DFT results

beta-gallium oxide, hydrogen interstitial neighboring a vacant gallium site, charge -1, spin 1/2, on the Ga site with 4 O at a mean 1.84 Å, about Cs symmetry, nucleus: Ga with 4 O at 1.83 to 1.87 Å, 3.24 Å from the atom with the most spin, mean of 2 alike | r²SCAN on HSE06 geometries | C_Q(⁶⁹Ga) 14.9 MHz | local spin population from Voronoi analysis -0.001 electrons
wurtzite gallium nitride in P6_3mc, vacant gallium site neighboring substitutional iron on the gallium site, charge -2, spin 3, about C1 symmetry, nucleus: Ga with 4 N at 1.93 to 1.95 Å, 3.21 Å from the atom with the most spin | PBEsol on HSE06 geometries (remark: not a gapped ground state in this method) | C_Q(⁶⁹Ga) -3.87 MHz | local spin population from Voronoi analysis 0.013 electrons
InGaZnO4 (IGZO) in P2/m, substitutional nitrogen on the oxygen site neighboring substitutional aluminum on the zinc site, Ga and Zn ordered in rows, charge +1, spin 1/2, on the O site with 2 Ga and 2 Zn at a mean 2.03 Å, about Cs symmetry, nucleus: Ga with 4 O at 1.87 to 2.17 Å and 1 N at 1.96 Å, 1.96 Å from the atom with the most spin, mean of 2 alike | PBEsol on HSE06 geometries | C_Q(⁶⁹Ga) 11.7 MHz | local spin population from Voronoi analysis -0.006 electrons